First-principles data

Cu3AlNi2 (P3m1) / GGA-PBEsol / B_0: 168 GPa
Y4Ag3AuTe2 (Imm2) / MACE-MPA-0 (machine-learned potential) / B_0: 61 GPa
PSeBr (R3m) / PET-OMat-S+D3(BJ) (machine-learned potential) / B_0: 24 GPa
Ba3SrC8 (C2) / PET-OMat-S (machine-learned potential) / B_0: 40 GPa